We ran GGA-PBE on rhombohedral perovskite BiAlO₃ (+1.8% shear strain between [0001] and [1-100]) and found that its mean distance to the nearest neighbour is 1.980 Å, its shortest distance from O to its first shell of neighbours is 1.893 Å and its longest distance from O to its first shell of neighbours is 2.027 Å.